formula	case	theory	remark	result
the reaction CH3NC(CH3)(O)NCH3* → Me-amd* + O* on Ir(111)	Me-amd: N,N'-dimethylacetamidinate	harmonic transition-state theory on r²SCAN+rVV10//rev-vdW-DF2	the same calculation in rev-vdW-DF2 missed its lab check on barriers	log10 of the forward rate constant in s⁻¹ (200 °C) 8.0; log10 of the forward rate constant in s⁻¹ (300 °C) 8.8; log10 of the forward rate constant in s⁻¹ (400 °C) 9.4; log10 of the backward rate constant in s⁻¹ (300 °C, per site at unit coverages) -0.1
the reaction HCl* + O* → OH* + Cl* on Ru/Si-terminated CsCl-type RuSi(110)	-	harmonic transition-state theory on RPBE//rev-vdW-DF2	-	log10 of the forward rate constant in s⁻¹ (200 °C, per site at unit coverages) 11.3; log10 of the forward rate constant in s⁻¹ (300 °C, per site at unit coverages) 11.4; log10 of the forward rate constant in s⁻¹ (400 °C, per site at unit coverages) 11.4; log10 of the backward rate constant in s⁻¹ (300 °C, per site at unit coverages) 4.2
the reaction CH2NH* → CH2N* + H* on Ru(10-15)	-	harmonic transition-state theory on optB88-vdW//rev-vdW-DF2	the same calculation in rev-vdW-DF2 missed its lab check on barriers	log10 of the forward rate constant in s⁻¹ (200 °C) 3.0; log10 of the forward rate constant in s⁻¹ (300 °C) 4.9; log10 of the forward rate constant in s⁻¹ (400 °C) 6.2; log10 of the backward rate constant in s⁻¹ (300 °C, per site at unit coverages) 1.5; log10 of the reaction probability per collision from the gas (300 °C) 0.0
reaction Ti(CH3)Cl3* + Si* → Ti(CH3)Cl2* + SiCl* on Si-terminated C54-TiSi2(111)	-	harmonic transition-state theory on r²SCAN+rVV10//rev-vdW-DF2	the same calculation in rev-vdW-DF2 missed its lab check on barriers; the surface itself rearranges; the barrier may be too low, as DFT didn't follow the whole path	log10 of the forward rate constant in s⁻¹ (200 °C, per site at unit coverages) 6.8; log10 of the forward rate constant in s⁻¹ (300 °C, per site at unit coverages) 7.8; log10 of the forward rate constant in s⁻¹ (400 °C, per site at unit coverages) 8.4
N₂H₄* → 2 NH₂* on Cl-precovered Rh(111) (6.0 Cl/nm²)	lateral cell area: 1.01 nm²	harmonic transition-state theory on r²SCAN+rVV10//rev-vdW-DF2	the same calculation in rev-vdW-DF2 missed its lab check on clean surfaces' barriers; the barrier may be too low, as DFT didn't follow the whole path; the slab's lower magnetic state isn't used	log10 of the forward rate constant in s⁻¹ (200 °C) 5.8; log10 of the forward rate constant in s⁻¹ (300 °C) 7.4; log10 of the forward rate constant in s⁻¹ (400 °C) 8.5; log10 of the backward rate constant in s⁻¹ (300 °C, per site at unit coverages) 0.9
the reaction BN(C(CH3)(NCH(CH3)2))(CH(CH3)2)* → iPr-amd* + B* on Cu(111)	iPr-amd: N,N'-diisopropylacetamidinate	harmonic transition-state theory on r²SCAN+rVV10//rev-vdW-DF2	the same calculation in rev-vdW-DF2 missed its lab check on barriers	log10 of the forward rate constant in s⁻¹ (200 °C) -8.6; log10 of the forward rate constant in s⁻¹ (300 °C) -5.0; log10 of the forward rate constant in s⁻¹ (400 °C) -2.4; log10 of the backward rate constant in s⁻¹ (300 °C, per site at unit coverages) 10.8
SiClI2(ads) → SiI2(ads) + Cl(ads) on NiSi(111) with mixed Ni/Si termination	-	harmonic transition-state theory on r²SCAN+rVV10//rev-vdW-DF2	the same calculation in rev-vdW-DF2 missed its lab check on barriers	log10 of the forward rate constant in s⁻¹ (200 °C) 9.8; log10 of the forward rate constant in s⁻¹ (300 °C) 10.3; log10 of the forward rate constant in s⁻¹ (400 °C) 10.6
AlH3F(ads) → AlH2F(ads) + H(ads) on RhAl(110) with mixed Al/Rh termination	-	harmonic transition-state theory on r²SCAN+rVV10//rev-vdW-DF2	the same calculation in rev-vdW-DF2 missed its lab check on barriers	log10 of the forward rate constant in s⁻¹ (200 °C) 12.6; log10 of the forward rate constant in s⁻¹ (300 °C) 12.7; log10 of the forward rate constant in s⁻¹ (400 °C) 12.8; log10 of the backward rate constant in s⁻¹ (300 °C, per site at unit coverages) 7.7